{"formula": "CdSbO2Cl", "sg": "P21/m", "xc": "MACE-MPA-0 (machine-learned potential)", "B_0 [GPa]": 56}